Ta8Nb2Pd (space group C2/m, monoclinic), uniaxially strained by -1.6% along [010] by SevenNet-0 (machine-learned potential) => energy relative to the unstrained cell 0.948 meV/atom, uniaxial stress, positive in tension -1.050 GPa
Fe2TeSeS2 (space group Pm, monoclinic), biaxial ε∥ = +1%, (100) plane by MACE-MPA-0 (machine-learned potential) => energy relative to the unstrained cell 1.693 meV/atom, mean in-plane stress, positive in tension 1.659 GPa
Sb2Se2Te (space group R-3m, rhombohedral), uniaxially strained by +2% along [11-20] by MACE-MPA-0+D3(BJ) (machine-learned potential) => energy relative to the unstrained cell 1.289 meV/atom, uniaxial stress, positive in tension 0.739 GPa
Ga2B2P3Sb (space group R3m, rhombohedral), biaxial ε∥ = +4.5%, (0001) plane by DFT (PBEsol) => energy relative to the unstrained cell 45.48 meV/atom, mean in-plane stress, positive in tension 8.642 GPa
MnPt2Co3 (space group C2/m), +1.5% uniaxial strain along [010], other dimensions held by PET-OMat-S (machine-learned potential) => energy relative to the unstrained cell 1.754 meV/atom, uniaxial stress, positive in tension 3.283 GPa
NbNi2Al8 (space group Immm, orthorhombic), +4.5% (100) biaxial strain, out-of-plane dimension fixed by r2SCAN meta-GGA => energy relative to the unstrained cell 46.70 meV/atom, mean in-plane stress, positive in tension 10.18 GPa
AlB2-type niobium diboride, strained +1.5% in shear between [11-20] and [0001] by SevenNet-l3i5 (machine-learned potential) => energy relative to the unstrained cell 1.044 meV/atom, shear stress 2.373 GPa
Zn6STe5 (space group P3m1, trigonal), +3% (10-10) biaxial strain, out-of-plane dimension fixed by DFT (PBEsol) => energy relative to the unstrained cell 16.72 meV/atom, mean in-plane stress, positive in tension 3.281 GPa
alpha-AgGaO2 (space group R-3m), +0.75% biaxial strain in the (0001) plane by r2SCAN meta-GGA => energy relative to the unstrained cell 1.215 meV/atom, mean in-plane stress, positive in tension 2.391 GPa
scheelite-type YVO4 (space group I41/a), -4.5% uniaxial strain along [001], other dimensions held by DFT (PBEsol) => energy relative to the unstrained cell 18.60 meV/atom, uniaxial stress, positive in tension -11.62 GPa
Mg2InSbO6 (space group R3), +2% uniaxial strain along [0001], other dimensions held by PET-OMAD-S (machine-learned potential) => energy relative to the unstrained cell 3.265 meV/atom, uniaxial stress, positive in tension 4.596 GPa
CoNiCu3 (space group Imm2, orthorhombic), strained +1.8% in shear between [001] and [010] by PET-OMat-S (machine-learned potential) => energy relative to the unstrained cell 1.091 meV/atom, shear stress 1.721 GPa